{"formula": "Ba2Au2SnAs", "sg": "P-6m2, hexagonal", "xc": "r2SCAN", "bulk elastic modulus [GPa]": 52}
{"formula": "YRhSi3", "sg": "I4mm, tetragonal", "xc": "r2SCAN", "Y 4d electron count per atom (filled states)": 2.2, "centroid of the occupied Y 4d PDOS (E_F = 0) [eV]": -3.35, "Rh 4d electron count per atom (filled states)": 8.4, "centroid of the occupied Rh 4d PDOS (E_F = 0) [eV]": -3.91, "Si 3p electron count per atom (filled states)": 2.7, "centroid of the occupied Si 3p PDOS (E_F = 0) [eV]": -4.34}